Computed values

Compound; System; Theory; Remark; Result
bare a-Al₂O₃; "Al atom (in C2H6Al; bonded to 2 C, and to 2 O of the surface) of reacted AlMe2Cl (split into C2H6Al (on Al and O) and Cl (on Al)), adsorbed at an areal density of 0.90/nm²"; r2SCAN+rVV10; "one small patch, and a learned potential made the glass; other products may be lower"; "minimum Al–C bond length 1.93 Å; longest Al–C bond length 2.07 Å; distance from Al to the nearest surface O atom 1.81 Å; longest Al–O(surf) bond length 1.83 Å; z − z(top heavy atom of the adsorbate-free surface) 1.2 Å"
(0001) surface of α-quartz (SiO₂) with 9.7 geminal silanol groups per nm²; Al atom (bonded to 3 C, and to O of the surface) of intact adsorbed AlMe3, adsorbed at an areal density of 0.70/nm²; r2SCAN+rVV10; -; "minimum Al–C bond length 1.96 Å; longest Al–C bond length 2.00 Å; bond length between adsorbate Al and surface O 2.00 Å; z − z(top heavy atom of the adsorbate-free surface) 1.8 Å"